low-density a-InGaZnO₄ (ρ = 5.24 g/cm³), O atom (bonded to 3 In and 1 Zn; 3.11 Å from the defect) at an O vacancy holding two H (charge 0; as two H on metals; the missing O was bonded to 2 Ga and 1 Zn; nearest metals Ga at 1.9 Å, Zn at 2.1 Å, Ga at 2.2 Å, In at 3.4 Å and Ga at 3.7 Å)
functional: r²SCAN
remark: not checked against measurements; a learned potential made the glass; with the core hole its sign may differ
O 1s binding energy shift in the initial-state approximation, relative to the O mean in the pristine film: -0.09 eV
initial-state contribution to the O 1s binding energy shift, referenced to the same atom with no defect present: 0.04 eV